At the r2SCAN level, IrSi3Y4 (Pmm2, no. 25) shows an atomic volume of 21.9 Å³ per atom.

At the r2SCAN level, NSc3Sn (Pm-3m, no. 221) shows an atomic volume of 17.6 Å³ per atom.